reaction Ir(EtCp)(chd)* → Ir(cyclo[CH2CHCHCHCHCH])(EtCp)* + H* on Ir(111) precovered with 3.7 NH per nm², 1.61 nm² cell, chd: 1,3-cyclohexadiene; r2SCAN+rVV10//rev-vdW-DF2 (remark: the same calculation in rev-vdW-DF2 missed its lab check on clean surfaces' barriers; the layer has a lower arrangement that the search missed; the search may have missed a lower arrangement of the layer; it binds differently on the clean surface); energy of the transition state less that on the clean surface, both relative to the gas: 0.80 eV
Co(CO)3(NO)* → Co(CO)2(NO)* + CO* on I-precovered, Si-terminated CoSi2(111) (5.4 I/nm²), 1.12 nm² cell; optB88-vdW//rev-vdW-DF2 (remark: the same calculation in rev-vdW-DF2 missed its lab check on clean surfaces' barriers; DFT didn't follow the whole path; the clean surface's value is doubtful; it binds differently on the clean surface); energy of the transition state less that on the clean surface, both relative to the gas: 0.27 eV
Al(CH3)2Cl* dissociation to Al(CH3)2* and Cl* on the Al/Co-terminated CoAl(110) surface at a preadsorbed CH3 coverage of 6.6 nm⁻², 0.91 nm² cell; rev-vdW-DF2 (remark: this method missed its lab check on clean surfaces' barriers; the barrier may be too high, as the path starts above the reactants' lowest state; the saddle has no imaginary mode on a rigid slab; the layer rearranges into a higher form than its reference, and a lower one may exist; the clean surface's value is doubtful); energy of the transition state less that on the clean surface, both relative to the gas: 1.79 eV
reaction chd* → cyclo[CH2CHCHCHCHCH]* + H* on Ru(0001) precovered with 1.3 dmpd per nm², 1.59 nm² cell, chd: 1,3-cyclohexadiene, dmpd: 2,4-dimethylpentadienyl; r2SCAN+rVV10//rev-vdW-DF2 (remark: the same calculation in rev-vdW-DF2 missed its lab check on clean surfaces' barriers; the clean surface's cell may differ in width); energy of the transition state less that on the clean surface, both relative to the gas: 0.58 eV
the reaction SiH2Cl2* → SiHCl2* + H* on Ni/Si-terminated NiSi(111) precovered with 0.6 iPr-dad per nm², 1.54 nm² cell, iPr-dad: 1,4-diisopropyl-1,4-diazabutadiene; r2SCAN+rVV10//rev-vdW-DF2 (remark: the same calculation in rev-vdW-DF2 missed its lab check on clean surfaces' barriers; the clean surface's cell may differ in width; it binds differently on the clean surface); energy of the transition state less that on the clean surface, both relative to the gas: 0.11 eV
AlI3(ad) → AlI2(ad) + I(ad) on Al/Sc-terminated Al3Sc(111) precovered with 7.7 × 10¹⁴ Br atoms/cm², 1.16 nm² cell; r2SCAN+rVV10//rev-vdW-DF2 (remark: the same calculation in rev-vdW-DF2 missed its lab check on clean surfaces' barriers; it binds differently on the clean surface); energy of the transition state less that on the clean surface, both relative to the gas: 3.35 eV
reaction Al(CH3)3* → Al(CH3)2* + CH3* on Al/Ni-terminated NiAl(110) precovered with 3.0 (EtCp) per nm², 1.64 nm² cell; r2SCAN+rVV10//rev-vdW-DF2 (remark: the same calculation in rev-vdW-DF2 missed its lab check on clean surfaces' barriers; the saddle has no imaginary mode on a rigid slab; the layer rearranges into a higher form than its reference, and a lower one may exist; it binds differently on the clean surface; the clean surface's cell may differ in width); energy of the transition state less that on the clean surface, both relative to the gas: 1.24 eV
the reaction SiH2I2* → SiHI2* + H* on Ru/Si-terminated CsCl-type RuSi(110) precovered with 12.3 O per nm², 0.97 nm² cell; rev-vdW-DF2 (remark: this method missed its lab check on clean surfaces' barriers; the layer has a lower arrangement that the search missed; the surface itself rearranges; counts from the reactant's rearranged layer; the search may have missed a lower arrangement of the layer; may include a further rebuilding of the surface; it binds differently on the clean surface; the clean surface's value is doubtful); energy of the transition state less that on the clean surface, both relative to the gas: 1.98 eV
reaction MoCp(CO)2(NO)* → MoCp(CO)2* + NO* on Mo(321) precovered with 1.8 (Cp) per nm², 1.67 nm² cell; r2SCAN+rVV10//rev-vdW-DF2 (remark: the same calculation in rev-vdW-DF2 missed its lab check on clean surfaces' barriers; the saddle has no imaginary mode on a rigid slab; the clean surface's value is doubtful); energy of the transition state less that on the clean surface, both relative to the gas: 1.09 eV
the reaction SiH2I2* → SiHI2* + H* on Si-terminated tetragonal MoSi2(112) precovered with 4.0 N(CH3)2 per nm², 1.24 nm² cell; rev-vdW-DF2 (remark: this method missed its lab check on clean surfaces' barriers; it binds differently on the clean surface); energy of the transition state less that on the clean surface, both relative to the gas: 0.93 eV
reaction Cu(dmap)2* → Cu(dmap)* + dmap* on Al-terminated θ-CuAl2(001) precovered with 2.7 CH3CH(CH2)CH3 per nm², 1.83 nm² cell, dmap: 1-dimethylamino-2-propoxide; optB88-vdW//rev-vdW-DF2 (remark: the same calculation in rev-vdW-DF2 missed its lab check on clean surfaces' barriers; the surface itself rearranges; the layer rearranges into a higher form than its reference, and a lower one may exist; the search may have missed a lower arrangement of the layer; it binds differently on the clean surface; the clean surface's value is doubtful); energy of the transition state less that on the clean surface, both relative to the gas: 0.34 eV
elementary step Ta(CH3)3Cl2* ⟶ Ta(CH3)2Cl2* + CH3* on TaSi2(10-12) (Si termination) precovered with 6.5 CH3/nm², 1.53 nm² cell; r2SCAN+rVV10//rev-vdW-DF2 (remark: the same calculation in rev-vdW-DF2 missed its lab check on clean surfaces' barriers; the surface itself rearranges; the layer rearranges into a higher form than its reference, and a lower one may exist; it binds differently on the clean surface); energy of the transition state less that on the clean surface, both relative to the gas: 1.69 eV